At the DFT (r2SCAN) level, tetragonal ZrNbSi [No. 139] shows a modulus of rigidity (G) of 65 GPa and a Young's modulus (Y) of 171 GPa.